DFT results

[mTASK] AgCl [P4₂/mnm, #136], (100) surface plane, 14.1 Å film: computed minimum direct band gap = 2.469 eV; vs experiment: bulk AgCl (Fm-3m): smallest direct gap 5.15 eV (single crystal, direct transition at zone centre)
[DFT (r2SCAN)] BaNiGe [Cmce, #64], (001) surface plane, 11.6 Å film: nearest-neighbor distance averaged over all atoms = 2.585 Å, distance between the top and bottom atomic planes of the slab = 10.27 Å, min. internuclear distance = 2.196 Å
[PET-MAD-S 1.6 (machine-learned potential)] Ag₈Al₃Ga₃ [Pm, #6]: GH = 22.30 GPa, isotropic Young's modulus in the Voigt–Reuss–Hill (VRH) scheme = 61.44 GPa, maximum zone-centre vibrational frequency of the computational cell = 281.9 cm-1, E_mix (ref. Ag₄Al₃ and Ag₄Ga₃, both R3m) = 3.271 meV per atom, Hill-averaged Poisson ratio = 0.378, longitudinal wave speed cL in a polycrystal = 3.732 km/s
[r2SCAN+rVV10] 1T-HfS₂, Ir incorporated on the Hf sublattice (IrHf), 1 in 9: cell parameter a = 3.588 Å, lattice parameter c = 5.877 Å, average bond length at the dopant site (6 nearest neighbors) = 2.433 Å, relative change in mean atomic volume = -2.374 %
[hybrid DFT (HSE06)] Zr₃VIn₂C₂ [P3m1, #156], B incorporated on the C sublattice (B_C) (next to 3 V and 3 Zr), 1 in 8 (remark: doubtful: the cells may be in different spin or electronic states, so their differences needn't come from the stated change): density of states within about 0.4 eV of the Fermi energy = 0.251 states/eV per atom, net μ_spin per cell = 2.198 μ_B
[hybrid DFT (HSE06)] Pt₈In [I4/mmm, #139], (001) surface plane, 5.9 Å film (remark: doubtful: it includes the strain energy of another functional's geometry): γ_surf = 1.9 J m-2
[hybrid DFT (HSE06)] CdZnGeO₄ [Imma, #74], Hg incorporated on the Zn sublattice (HgZn), 1 in 4 (remark: doubtful: it includes the strain energy of another functional's geometry): substitution energy = 3.3 eV
[hybrid DFT (HSE06)] Sr2PdAg3Sb4 [P-4m2], neutral Pd vacancy, 40-atom cell: density of states within about 0.4 eV of the Fermi energy = 0.334 states/eV per atom
[DFT (PBEsol)] Ti₅TaRu₆ [Immm, #71], (001) surface plane, 6.5 Å film (remark: doubtful): density of states within about 0.2 eV of the Fermi energy = 0.743 states/eV per atom
[HSE06+D3(BJ)] Ni₅SiSe₂ [I4/mmm, #139], 2D sheet, 2 layers: density of states within about 0.2 eV of the Fermi energy = 0.392 states/eV per atom
[hybrid DFT (HSE06)] BaAuSn₃ [I4mm, #107], Cd incorporated on the Au sublattice (CdAu), 1 in 5: density of states within about 0.4 eV of the Fermi energy = 0.267 states/eV per atom
[PET-OMat-S (machine-learned potential)] MgMnZn₆ [Amm2, #38], (010) surface plane, 8.3 Å film: γ_surf = 0.8 J m-2
[HLE17] NiAl₅ [P4/mmm, #123], (110) surface plane, 3.9 Å film (remark: doubtful): density of states within about 0.2 eV of the Fermi energy = 0.385 states/eV per atom
[MACE-MPA-0 (machine-learned potential)] Ca₂YAg [P4mm, #99]: GH = 15.53 GPa, isotropic Young's modulus in the Voigt–Reuss–Hill (VRH) scheme = 38.99 GPa, elastic stiffness constant C11 = 54.65 GPa, elastic stiffness constant C12 = 12.91 GPa, elastic stiffness constant C13 = 17.53 GPa, elastic stiffness constant C33 = 36.55 GPa
[HSEsol] GaAl2P3 [P31m], (10-10) surface, 5.8 Å film: electron affinity (EA) = 4.3 eV
[DFT (LDA)] Cu₂GeS₃ [Imm2, #44], Sn incorporated on the S sublattice (SnS) (next to 2 Cu and 2 Ge), 1 in 15 (remark: doubtful: the average over energy may be far from the value at the Fermi level itself, and can even change the other way): density of states within about 0.4 eV of the Fermi energy = 0.194 states/eV per atom
[hybrid DFT (HSE06)] HgSe [Pmmn, #59], (100) surface plane, 4.3 Å film (remark: doubtful: it includes the strain energy of another functional's geometry): γ_surf = 0.1 J m-2
[DFT (PBEsol)] Ca₄BiTe₂I [I4/mmm, #139], (100) surface plane, 9.5 Å film: γ_surf = 0.4 J m-2
[DFT (PBEsol)] HfZr₄C₄N [I4/mmm, #139], (110) surface plane, 7.0 Å film: density of states within about 0.2 eV of the Fermi energy = 0.203 states/eV per atom
[DFT (LDA)] fluorite-type PtSn2 [Fm-3m] (remark: doubtful: it includes the strain energy of another functional's geometry): E_f = -0.5 eV atom⁻¹
[hybrid DFT (HSE06)] MgZr3Rh4 [R-3m]: density of states within about 0.2 eV of the Fermi energy = 0.616 states/eV per atom
[vdW-DF-cx] YIr₃ [C2/m, #12], (100) surface plane, 12.9 Å film: computed bandgap energy = 0.0 eV; vs experiment: bulk YIr3 (R-3m): band gap 0 eV (a metal, no gap)
[DFT (PBEsol)] Sr₂Pt₄Al₃Si [C222, #21]: density of states within about 0.4 eV of the Fermi energy = 0.512 states/eV per atom
[hybrid DFT (HSE06)] Ti₂CoCu₃Al₂ [Pm, #6], In incorporated on the Al sublattice (InAl) (5-fold site), 25% In: density of states within about 0.4 eV of the Fermi energy = 0.421 states/eV per atom
[DFT (r2SCAN)] Co₂PtNi₄ [Imm2, #44] (remark: without LO-TO splitting): maximum zone-center phonon frequency (no LO-TO splitting) = 263 cm-1
[HSE12s] RhGe4 [P3121]: density of states within about 0.4 eV of the Fermi energy = 0.214 states/eV per atom
[DFT (r2SCAN)] 3R beta-CuCNS [R3m, #160], Se incorporated on the Cu sublattice (SeCu), 1 in 16 (remark: doubtful): net μ_spin per cell = 0.466 μ_B, maximum spin magnetic moment on a single atom = 0.028 μ_B
[mBEEF] K2MgGeS4 [I-42m], (100) surface, 7.6 Å film (remark: doubtful: it includes the strain energy of another functional's geometry): γ_surf = 0.2 J m-2
[MACE-MPA-0 (machine-learned potential)] Sc₄TiMnNi₆ [P3̄m1, #164]: B0 = 116 GPa
[r2SCAN+SOC] Hf₂ZrIn₃ [Cmmm, #65], (010) surface plane, 19.7 Å film: γ_surf = 1.4 J m-2
[HISS+SOC] In₂HfO₅ [Cmcm, #63], (001) surface plane, 5.4 Å film: electron affinity (EA) = 3.1 eV
[DFT (PBEsol)] FeInGaO₄ [Imma, #74], neutral vacancy on the Ga sublattice (VGa), 28-atom cell, from the pure elements: ΔEf = 2.8 eV